Compound  Case  Theory  Remark  Result
gaseous SnCl3(NH2)  name: amidotrichlorotin  binary-encounter-Bethe (BEB) theory on G0W0 levels//ωB97X-D3(BJ)  not checked against measurements  total ionisation cross section σ_ion for 100 eV electrons 15.4 Å²; total ionisation cross section σ_ion for 200 eV electrons 11.8 Å²; total ionisation cross section σ_ion for 500 eV electrons 6.75 Å²; total ionisation cross section σ_ion for 1000 eV electrons 4.04 Å²
clean GaAs(110) surface after uptake of 11.8 Br atoms/nm²  reaction HBr(g) → Br(surface) + 1/2 H2(g), 1.35 nm² cell  rev-vdW-DF2//r²SCAN+rVV10  r2SCAN+rVV10 missed its lab check on metals; a rebuilt layer, which a real surface needn't reach  mean reaction energy between zero coverage and this coverage -0.83 eV
wurtzite gallium nitride  pair made of the Li interstitial and a Cd dopant on a Ga site, charge 0  r²SCAN  such values missed their lab check, which had only other elements  Ga 2p ΔBE (initial state, defective minus perfect crystal, 4-atom average at 2.7 Å from the defect center) 0.15 eV; Ga 2p initial-state CLS (binding-energy scale, perfect-crystal reference) of one atom at a distance of 3.6 Å from the defect centre 0.33 eV; Ga 2p initial-state CLS (binding-energy scale, perfect-crystal reference) of one atom at a distance of 4.0 Å from the defect centre -0.20 eV; Ga 2p initial-state CLS (binding-energy scale, perfect-crystal reference) of one atom at a distance of 4.2 Å from the defect centre -0.15 eV
bare monoclinic HfO2(-111)  ordered monolayer of the carboxylic acid C8H8O2 (R-COOH → RCOO* + H*, R = benzyl, H* on a surface anion), 2.29 molecules per nm², 1 per cell  BEEF-vdW on rev-vdW-DF2 geometries  not checked against measurements  per-molecule reaction energy ΔE_r (from the uncoated surface and gaseous reactant, ΔE_r < 0 favorable) -2.51 eV